## low-density a-InGaZnO₄ model with ρ = 5.53 g·cm⁻³, Ga atom (bonded to 4 O at 1.81 to 1.91 Å), undefected host, quenched structure no. 5
r2SCAN results
remark: such values missed their lab check; a learned potential made the glass
⁷¹Ga C_Q: 16.7 MHz
asymmetry ηQ of the quadrupole coupling tensor: 0.71